Computed values

* La2ZnO4 [Cmce, orthorhombic]: DFT (r2SCAN) heat of formation -3.0 eV atom⁻¹
* SrTa7O9 [P4/mmm, tetragonal]: DFT (r2SCAN) heat of formation -2.5 eV atom⁻¹
* Mg2SiO4 [Cmc21]: r2SCAN0, of the electrons alone, at long wavelengths double refraction 0.035, n 1.714 [lab value: Mg2SiO4 (forsterite): refractive index 1.67 (at 589 nm, single value for birefringent crystal); Mg2SiO4 (forsterite, Pnma): size of the birefringence 0.035 (at 589 nm, gamma minus alpha)]
* Tb5Te6 [C2/m, monoclinic]: DFT (r2SCAN) intrinsic resistivity at 300 K 42 μΩ cm
* LuMn4Al8 [I4/mmm, tetragonal]: DFT (r2SCAN) volume 15 Å³/atom
* Ca2ScMn6Si6 [I4/mmm, tetragonal]: DFT (r2SCAN) ωp,mid/ωp,max (principal values) 1, α_sol (flat surface) 53 %, visible light transmission (VLT) at 200 nm film thickness 0.00 %, −ε′/ε″ (555 nm) 0.00, spectral reflectance at 555 nm 53 %, difference in reflectivity between polarization directions at a wavelength of 555 nm 5 points
* SnH6S2Cl6 [P321], (10-11) surface: r2SCAN+rVV10 (remark: perhaps lowered by a distortion) surface energy γ 0.2 J m⁻²
* HfCuAu [I4mm, tetragonal]: DFT (r2SCAN) bulk modulus B0 160 GPa
* Ba2SrTi2O7 [I4/mmm, tetragonal]: HSE06, of the electrons alone, at long wavelengths double refraction 0.027, n 2.140
* Dy2TeS2 [Immm, orthorhombic]: hybrid DFT (HSE06) (remark: 4f levels left out) calculated band gap 2.6 eV
* Ta6CN [P-31c, trigonal]: DFT (r2SCAN) volume 15 Å³/atom
* AgHgSI [P2_12_12_1, orthorhombic]: hybrid DFT (HSE06) calculated band gap 2.5 eV
* SrMgH4 [Cmc2_1, orthorhombic]: DFT (r2SCAN) phononic thermal conductivity κph parallel to the crystallographic a axis at 300 K from the BTE at the r2SCAN level 5.32 W/(m K), r2SCAN lattice thermal conductivity κL in the b direction at 300 K from the phonon Boltzmann equation 1.92 W/(m K), lattice thermal conductivity along [001] at 300 K obtained by solving the BTE with r2SCAN force constants 2.84 W/(m K), phonon MFP at 50% of cumulative κL at 300 K from the Boltzmann transport equation with r2SCAN 26.5 nm, κL (avg., isotopically pure, 300 K, r2SCAN-BTE) 3.43 W/(m K), four-phonon contribution to the total scattering rate of heat-carrying phonons at 300 K (BTE, r2SCAN) 19.0 %
* Ti4V3Mn5 [Amm2, orthorhombic]: DFT (r2SCAN) heat of formation -0.1 eV atom⁻¹
* YPt8P2 [C2/m]: DFT (r2SCAN) mass density 15.94 g/cm³, energy relative to competing phases -19 meV atom⁻¹, cohesive energy Ec 5.82 eV atom⁻¹, total DOS at the Fermi energy 0.40 per eV per atom
* LaAu2Zn3 [P6/mmm, hexagonal], (10-11)-oriented surface: DFT (r2SCAN) WF 4.1 eV
* MgSiO3 (magnesium metasilicate) [P-1, triclinic]: a photodiode's simulation (drift-diffusion, with HSE06's gap and AMSET on r2SCAN's bands) bandwidth (BW) as a photodiode 0.09 GHz, bandwidth × quantum efficiency 0.04 GHz, saturation current density J_sat 25.1 A/cm², photodiode quantum efficiency (QE) at 193 nm 41 %
* heterosite ferric phosphate: r2SCAN+U Λ50 (r2SCAN+U phonon BTE, 300 K) 41.4 nm, 4-phonon to total scattering rate ratio τ_4ph⁻¹/τ_tot⁻¹ for heat-carrying modes (phonon BTE, r2SCAN+U, 300 K) 5.2 %
* PtTiO3 [P-1, triclinic]: r2SCAN+U bulk modulus B0 161 GPa
* Y4TeS2 [R-3m, rhombohedral]: r2SCAN+rVV10 shear elastic modulus 41 GPa, E 104 GPa
* Cs2Pd3S4 [Fmmm, orthorhombic]: DFT (r2SCAN) κL along the highest-κ direction at 300 K (r2SCAN, BTE) 3.96 W/(m K)
* Rb2Au3Sb4 [C2/m]: DFT (r2SCAN) heat of formation -0.2 eV atom⁻¹
* Cu2AlSi2 [P4/nmm, tetragonal]: DFT (r2SCAN) heat of formation 0.1 eV atom⁻¹
* La5Bi4Se [Immm, orthorhombic]: DFT-PBEsol bulk modulus B0 56 GPa